DFT results

At the r²SCANh level, O6Ra2ThTi [Fm-3m] shows an energy of formation of -3.44 eV per atom.